- vanadium phosphide VP2 in C2/m, a > c > b: r2SCAN + Boltzmann transport with electron-phonon scattering (remark: this method missed its lab check) 295 K lattice-scattering resistivity ρph (harmonic mean over the three principal axes) 64.3 μΩ-cm, λ_mfp at 295 K, from ρλ/ρe-ph 14.1 nm
- amorphous phase of In-Ga-Zn-O with 5:1:3 cation stoichiometry, O atom (neighbours Zn at 1.88 Å (which has 4 O), In at 2.05 Å (5 O), In at 2.09 Å (6 O); 3.1 Å from the defect) at interstitial H (charge -1; as H on metal; nearest metals In at 1.8 Å, In at 2.0 Å, Zn at 2.5 Å, Zn at 2.7 Å and In at 2.9 Å): LAK ΔSCF on r2SCAN geometries (remark: not checked against measurements; a learned potential made the glass; usually not the lowest form at this charge; without the cell's charged background, about 0.2 eV higher per unit of positive charge) XPS chemical shift ΔEb of the O 1s level relative to its mean in the defect-free film -0.34 eV
- diffusive transport of magnesium along the Σ3[1-10](112) symmetric tilt GB in aluminum (fcc): RPBE (remark: the same calculation in r2SCAN missed its lab check) Em of the substitutional Mg–Al vacancy pair along [1-10] 0.38 eV, Em of the substitutional Mg–Al vacancy pair along [11-1] 0.67 eV, energy barrier for Mg interstitial or interstitialcy migration along [11-1] 0.87 eV
- one S atom on a suspended h-BN monolayer with a V_B whose 3 rim atoms are O-substituted, where it comes down on the surface: r2SCAN+rVV10 distance d from the membrane midplane 1.95 Å, Bader net charge Q_S -0.24 e, site-projected magnetic moment of S inside its PAW sphere 0.00 Bohr magnetons, minimum guest-to-sheet sulfur–nitrogen distance r_min 1.88 Å, maximum atomic displacement in the sheet 0.24 Å, total spin magnetic moment 0.00 Bohr magnetons
- N on O's site near the interface of amorphous Al2O3 on amorphous InGaZnO4, 2.7 Å into the amorphous InGaZnO4 from interface 2, at a site bonded to 1 Ga + 2 In + 1 Zn: HISS (remark: one site in one model; shallow levels aren't counted; the defect moves or rebonds away from this site; includes a wider rearrangement of the stack; a more oxidized form may be more stable) equilibrium trap charge state with EF at Ev of a-InGaZnO4 5 e, stable defect charge for the Fermi level at the bottom of the conduction band of amorphous InGaZnO4 -1 e
- splitting of chemisorbed CH2CH2N(CH2)CH2 into adsorbed CH2CHN(CH2)CH2 and a hydrogen adatom on Al-terminated Ni2Al3(10-11): optB88-vdW//rev-vdW-DF2 (remark: not checked against measurements) ΔEr (each adsorbed species calculated separately) 0.07 eV
- the reaction Cu(CF3C(O)CC(CF3)O)(hfac)* → Cu(hfac)* + CF3C(O)CC(CF3)O* on Al/Cu-terminated θ-CuAl2(101), hfac: hexafluoroacetylacetonate: RPBE//rev-vdW-DF2 (remark: this method puts whole depositions too far uphill; the surface itself rearranges) ΔEr (each adsorbed species calculated separately) -0.55 eV
- amorphous In-Ga mixed oxide with a molar In-to-Ga ratio of 3:1, nearest metal to an H on metal at an O vacancy holding two H (charge 0): HSE06 ΔSCF on r2SCAN geometries (remark: not checked against measurements; a learned potential made the glass) In 3d ⟨ΔEb⟩ over 7 In sites (zero at the mean In binding energy of the film without defects) -0.12 eV, minimum In 3d core-level binding-energy shift over 7 In sites (relative to the In mean in the defect-free film) -0.39 eV, maximum ΔEB(In 3d) over 7 In-occupied sites, referenced to the mean for In in the defect-free film 0.16 eV, In 3d XPS BE shift variability between sites where the probed atom is In (1 SD, n = 7) 0.25 eV
- amorphous-phase In2O3, In atom (bonded to 6 O at 2.06 to 2.64 Å), defect-free, melt-quenched sample 5: r2SCAN with semicore states (remark: such values missed their lab check, which had only other elements; a learned potential made the glass) ¹¹⁵In quadrupole coupling C_Q (eQV_zz/h) -363 MHz
- cubic SrTiO3 (Pm-3m) doped with La on 6.25% of the Sr sites (1.0×10²¹ cm⁻³), neutral dopants arranged periodically, fixed undoped r2SCAN cell, without spin-orbit interaction: TASK on r2SCAN geometries (remark: the same calculation in HSE06 missed its lab check; forms that distort the whole host were lower) computed doping-induced change in the separation of the host-like conduction and valence band edges 0.131 eV
- 2H-MoS2 (space group P63/mmc) with Nb replacing 3.12% of the Mo atoms (5.8×10²⁰ cm⁻³), layered crystal in bulk form, neutral dopant superlattice, r2SCAN+rVV10 cell parameters of the undoped host, SOC excluded: LAK on r2SCAN+rVV10 geometries (remark: not checked against measurements) number of delocalised holes introduced per dopant 1
- amorphous Ga-Zn mixed oxide with a molar Ga-to-Zn ratio of 1:2, O atom (bonded to 2 Ga and 1 Zn at 1.88 to 1.95 Å), defect-free, melt-quenched sample 5: r2SCAN with semicore states (remark: such values missed their lab check; a learned potential made the glass) NQCC C_Q for ¹⁷O 4.90 MHz
- an extra Zn atom in amorphous Ru50Ta50, relaxed from the largest voids, mean over sites: r2SCAN meta-GGA (remark: not checked against measurements; a learned potential made the glass; some hops end in hardly any well) dissolution energy at the saddle point of the lowest-barrier hop, relative to bulk Zn 1.52 eV
- BN in F-43m, C on N's site next to Mg on B's site, charge +1, spin 1/2, about C1 symmetry, nucleus: N with 3 B at 1.52 to 1.53 Å and 1 Mg at 1.93 Å, with the most spin: r2SCAN on HSE06 geometries (remark: probably depends on the cell's size; in a test radical the isotropic part was over 25% off the all-electron value) ¹⁴N isotropic hyperfine coupling constant 16.6 MHz, ¹⁴N dipolar HFCC A_dip (A∥ = A_iso + 2A_dip) 15.4 MHz
- cyclo[CH2CH2CH2CHCH](ads) on RuAl(110), Al/Ru-terminated: r2SCAN+rVV10//rev-vdW-DF2 (remark: the same calculation in rev-vdW-DF2 missed its lab check; the slab's lower magnetic state isn't used) adsorption energy E_ads (negative = bound) -1.57 eV, formation energy relative to CH4(g) and H2(g) 3.85 eV
- amorphous phase of In-Ga-Zn-O with 1:1:4 cation stoichiometry, O atom (bonded to 1 In and 3 Zn at 2.00 to 2.12 Å), defect-free, melt-quenched sample 5: LAK on r2SCAN geometries (remark: such values missed their lab check; a learned potential made the glass) NQCC C_Q for ¹⁷O 3.56 MHz